Computed values

With PBEsol on HSE06 geometries, we obtain for a magnesium–vacancy defect pair (Mg(Hf)–V(O)) in polar orthorhombic HfO2 (space group Pca2_1) (charge +1, spin 1/2, on the O site with 3 Hf at a mean 2.10 Å, about C1 symmetry, nucleus: Hf with 7 O at 2.04 to 2.24 Å, 2.24 Å from the atom with the most spin) (remark: this charge is never the stable one; the electron may be partly the host's own) a spin density integrated over the atom's Voronoi cell of -0.009 electrons.

With hybrid DFT (HSE06), we obtain for a defect pair of boron on the silicon site and vanadium on the silicon site in 4H-SiC (4H polytype, charge -1, spin 1/2, on the hexagonal site of Si and the quasi-cubic site of Si, about C1 symmetry, nucleus: Si with 4 C at 1.86 to 1.89 Å, 3.09 Å from the atom with the most spin) a spin density integrated over the atom's Voronoi cell of 0.008 electrons, a l = 0 projected spin population in the atom's PAW sphere of 0.003 electrons, a p-orbital spin population in the atom's PAW sphere of 0.005 electrons and a d-projected spin magnetization within the atom's PAW sphere of -0.001 electrons.